DFT results

- PdO2 (Cmce): HSE06 computed minimum direct band gap 2.85 eV, computed SOC-corrected band gap 2.56 eV
- BaMnF4 (I4/mcm): r²SCAN+U V_zz at the Ba nucleus -0.60 ×10²¹ V/m², EFG asymmetry (Ba) 0.00, Ba quadrupolar coupling constant C_Q (absolute value) 3.42 MHz, highest ν_NQR(Ba) 1.71 MHz, V_zz at the Mn nucleus 13.6 ×10²¹ V/m², EFG asymmetry (Mn) 0.17
- SrCoO3 (Cmc21): r²SCAN+U computed insulating-spin bandgap 0.84 eV
- Sr3Fe2AmO8 (P1): r²SCAN+U enthalpy of formation -2.63 eV/atom
- Ca3PdSn3Ge2 (P-62m): r2SCAN V_zz at the Ge nucleus -16.0 ×10²¹ V/m², EFG asymmetry (Ge) 0.00, Ge quadrupolar coupling constant C_Q (absolute value) 75.8 MHz, highest ν_NQR(Ge) 12.6 MHz
- Ni3Rh2 (Immm): r2SCAN G-modulus 106 GPa, Young's modulus 275 GPa, Poisson's ratio ν 0.30, density 10.5 g/cm³, K 228 GPa, A^U 0.70
- Li4FePo3O12 (P2): r2SCAN computed energy gap 0.35 eV
- C15 ZrZn2 (Fd-3m): r2SCAN distance between nearest zinc atoms 2.60 Å, shortest Zr–Zn bond length 3.05 Å
- pyrochlore Nd2Tc2O7: r2SCAN m_e* 2.50 m0
- Fr2VSeS2 (C2/m): r²SCAN+rVV10 b-axis hole effective mass 2.2 m0, effective hole mass along a direction tilted 6° from the c axis 25 m0
- La4Rh3Ga16 (P4/mmm): r2SCAN La 5d orbital occupancy per atom 2.5, mean energy of the filled lanthanum 5d states measured from the Fermi level -2.63 eV, La 4f orbital occupancy per atom 0.2, mean energy of the filled lanthanum 4f states measured from the Fermi level -1.53 eV, Rh 4d orbital occupancy per atom 8.3, mean energy of the filled rhodium 4d states measured from the Fermi level -2.75 eV
- GdCrCl6 (C2): r²SCAN+U+rVV10 atomic volume 26.2 Å³/atom
- LaPd2Zn2 (C2/m): r2SCAN mean atoms-in-molecules (AIM) charge on La 1.60 e, mean atoms-in-molecules (AIM) charge on Pd -0.80 e, mean atoms-in-molecules (AIM) charge on Zn 0.00 e
- LaTiSiO5 (C2/c): r²SCAN+U enthalpy of formation -3.47 eV/atom
- NbO(AsO4) (P4/n): r2SCAN mean atoms-in-molecules (AIM) charge on Nb 2.92 e, mean atoms-in-molecules (AIM) charge on As 2.96 e, mean atoms-in-molecules (AIM) charge on O -1.18 e
- Ir2CrGe (I4/mmm): r2SCAN enthalpy of formation -0.29 eV/atom
- Ba4BiIr3O12 (C2/m): r2SCAN shortest Ir–O bond length 1.92 Å, shortest Bi–O bond length 2.23 Å, shortest Ba–O bond length 2.68 Å
- LaRhAu (Pmma): r2SCAN maximum ρλ over the transport axes 23.0 ×10⁻¹⁶ Ω m²
- Nb4Cr3Ru (Pmmm): r2SCAN ħω_p 5.45 eV, root-mean-square Fermi velocity 5.52 ×10⁵ m/s, λ × ρ_0 10.0 ×10⁻¹⁶ Ω m², plasma frequency along the direction where it is lowest 4.86 eV, plasma frequency along the direction where it is highest 5.83 eV, resistivity scaling figure of merit ρλ for the best axis 8.80 ×10⁻¹⁶ Ω m²
- Ca5NbN5 (Pbcm): r²SCAN shifted to the HSE06 gap computed excess of the optical onset over the energy gap 0.29 eV, E_onset (direct absorption, α = 10/μm) 3.38 eV, absorption coefficient at 589 nm from direct transitions 0.00 per μm, ideal solar cell efficiency for a 0.5 μm thick absorber with direct absorption only 7.0 %
- Mo2O3(PO4)2 (Pnma): HSE06 computed energy gap 3.08 eV
- Sr2GaBi4 (I4/mmm): r²SCAN+rVV10 enthalpy of formation -0.53 eV/atom
- SrTeO3 (P21/c): r2SCAN energy separation ΔE to the next valence band 0.00 eV
- GaCl (C2/m): HSE06 computed minimum direct band gap 1.33 eV, computed SOC-corrected band gap 1.26 eV
- CaCdP2O7 (P-1): r2SCAN mean atoms-in-molecules (AIM) charge on Ca 1.69 e, mean atoms-in-molecules (AIM) charge on Cd 1.44 e, mean atoms-in-molecules (AIM) charge on P 3.87 e, mean atoms-in-molecules (AIM) charge on O -1.55 e
- InNb6S8 (P-3): r2SCAN lightness in the CIE L*a*b* color space 73, CIELAB a* -5, CIE b* 4, C* (CIELAB color) 7
- Ga3PTe3 (Cm): r²SCAN+rVV10 computed minimum direct band gap 0.05 eV, computed SOC-corrected band gap 0.00 eV
- MgInGaSe4 (I-4): r²SCAN+rVV10 Se 4p orbital occupancy per atom 4.7, occupied Se 4p band centre relative to the VBM -1.93 eV
- β-Ti3Au (Pm-3n): r2SCAN d ln M/d ln V 4.95, K 146 GPa
- Ca6Au3Ge5 (Cm): r2SCAN electronic density of states N(E_F) with SO coupling 0.37 per eV per atom
- HfZrCoRh (F-43m): r2SCAN atomic volume 17.0 Å³/atom
- Ti4SnC2P (P-6m2): r2SCAN imaginary part of the dielectric constant due to interband transitions at 0.5 eV 55, imaginary part of the dielectric constant due to interband transitions at 0.75 eV 32, imaginary part of the dielectric constant due to interband transitions at 1 eV 27, imaginary part of the dielectric constant due to interband transitions at 1.25 eV 28, imaginary part of the dielectric constant due to interband transitions at 1.5 eV 31, imaginary part of the dielectric constant due to interband transitions at 2 eV 19